Computed values

We ran r2SCAN+rVV10 on RaCa2As2 [P-3m1, #164] and found that its volume is 33.8 Å³/atom.